DFT results

intermetallic CrPt5 (Cmmm)
functional: DFT-r2SCAN
shear modulus μ: 80 GPa
modulus of elasticity in tension: 216 GPa

intermetallic Fe5Ni2 (C2/m)
functional: DFT-r2SCAN
shear modulus μ: 78 GPa
modulus of elasticity in tension: 205 GPa